DFT results

V6RuPd (Pm-3) | HSE06 hybrid DFT | formation energy: -0.3 eV atom⁻¹